First-principles data

* tetragonal LaAgBiO in P4/nmm, no. 129: r²SCAN elastic constant (C11) 86.5 GPa, elastic constant (C12) 72.9 GPa, elastic constant (C13) 44.7 GPa, elastic constant (C33) 72.1 GPa, elastic constant (C44) 32.0 GPa, elastic constant (C66) 44.2 GPa
* Ba4AsO in Cm: r2SCAN+rVV10 elastic constant (C11) 18.3 GPa, elastic constant (C12) 11.7 GPa, elastic constant (C13) 6.3 GPa, elastic constant (C22) 31.6 GPa, elastic constant (C23) 12.8 GPa, elastic constant (C33) 21.1 GPa
* cubic CaPd4Bi12 in Im-3, no. 204: r2SCAN+rVV10 elastic constant (C11) 112 GPa, elastic constant (C12) 50.2 GPa, elastic constant (C44) 11.4 GPa
* orthorhombic Ba2LaAlS5 in Cmc21, no. 36: r2SCAN+rVV10 elastic constant (C44) 18.6 GPa, elastic constant (C55) 36.3 GPa, elastic constant (C66) 27.5 GPa
* triclinic NaCo2(SO3)2(OH)·H2O in P-1, no. 2: r2SCAN+U+rVV10 elastic constant (C24) -9.0 GPa, elastic constant (C25) -1.4 GPa, elastic constant (C26) 1.5 GPa, elastic constant (C34) -16.5 GPa, elastic constant (C35) -0.3 GPa, elastic constant (C36) 4.0 GPa
* orthorhombic Gd2TiO5: r²SCAN elastic constant (C44) 77.5 GPa, elastic constant (C55) 43.6 GPa, elastic constant (C66) 69.7 GPa
* triclinic Li4Ge3SiO10 in P1, no. 1: r²SCAN elastic constant (C45) 0.7 GPa, elastic constant (C46) 0.3 GPa, elastic constant (C56) -0.1 GPa
* tetragonal KNaLiPS4 in I-4, no. 82: r²SCAN elastic constant (C16) -1.8 GPa
* tetragonal HfZrPdAg in P4mm, no. 99: r²SCAN elastic constant (C11) 189 GPa, elastic constant (C12) 104 GPa, elastic constant (C13) 107 GPa, elastic constant (C33) 161 GPa, elastic constant (C44) 80.8 GPa, elastic constant (C66) 72.8 GPa
* Nb2MnFe in Fm-3m: r²SCAN elastic constant (C11) 334 GPa, elastic constant (C12) 146 GPa, elastic constant (C44) 66.9 GPa
* hexagonal TmAgSi in P-62m, no. 189: r²SCAN elastic constant (C11) 174 GPa, elastic constant (C12) 53.4 GPa, elastic constant (C13) 68.5 GPa, elastic constant (C33) 178 GPa, elastic constant (C44) 75.0 GPa
* monoclinic BiF5 (bismuth pentafluoride) in C2/c, no. 15: r2SCAN+rVV10 elastic constant (C46) -0.5 GPa
* GaTeSe2 in Pm: r2SCAN+rVV10 elastic constant (C44) 12.5 GPa, elastic constant (C55) 14.9 GPa, elastic constant (C66) 7.0 GPa, elastic constant (C15) 3.8 GPa, elastic constant (C25) 2.7 GPa, elastic constant (C35) 2.2 GPa
* LaIrF7 in P21/c: r²SCAN elastic constant (C11) 78.8 GPa, elastic constant (C12) 23.4 GPa, elastic constant (C13) 38.5 GPa, elastic constant (C22) 40.0 GPa, elastic constant (C23) 32.6 GPa, elastic constant (C33) 71.5 GPa
* triclinic C25H27N3O4 in P1, no. 1: r2SCAN+rVV10 elastic constant (C44) 5.2 GPa, elastic constant (C55) 4.0 GPa, elastic constant (C66) 3.8 GPa, elastic constant (C14) -0.1 GPa, elastic constant (C15) -1.4 GPa, elastic constant (C16) -0.6 GPa
* monoclinic YSbSe3 in P21/m, no. 11: r2SCAN+rVV10 elastic constant (C46) -1.0 GPa